According to rev-vdW-DF2, Ga1 Ge2 Sb1 Te5 [P3m1, No. 156] (biaxial ε∥ = +1.6%, (0001) plane) has a strain normal to the (0001) plane of -1.892 %.